We ran r2SCAN on HSE06 geometries on O_N-Hᵢ in hexagonal BN (at the measured lattice, charge +1, spin 1/2, about Cs symmetry, nucleus: B with 3 N at 1.43 to 1.45 Å, 2.97 Å from the atom with the most spin, mean of 2 alike) (remark: in a test radical the isotropic part was over 25% off the all-electron value) and found that its a_iso(¹¹B) is -4.30 MHz and its axial part b of the boron-11 hyperfine tensor (where A∥ = a + 2b) is -0.86 MHz.